compound, symmetry, functional, bulk modulus [GPa]
Ba4In3Ge, Pmm2, r2SCAN meta-GGA, 25
Chevrel-phase YbMo₆S₈, -, r2SCAN meta-GGA, 76
tetragonal Cr3 Fe1 Rh4, "I4/mmm, no. 139", r2SCAN meta-GGA, 192
Hg3TeS2, Cc, r2SCAN+rVV10, 54
rhombohedral As2 Te4 Zr5, "R-3m, no. 166", r2SCAN+rVV10, 60
triclinic As1 K1 O3, "P-1, no. 2", r2SCAN meta-GGA, 23
brannerite-type CdV₂O₆, "C2/m, no. 12", r2SCAN meta-GGA, 84
pseudo-hollandite TlCr₅S₈, -, r2SCAN meta-GGA, 63
tetragonal Ag2 F8 Sr1, "I-4, no. 82", r2SCAN meta-GGA, 33
triclinic B2 Cd3 O6, "P-1, no. 2", r2SCAN meta-GGA, 110
Ti3Se, Cmcm, r2SCAN meta-GGA, 135
trigonal C1 Ga2 Hf4 N1, "P-3m1, no. 164", r2SCAN meta-GGA, 159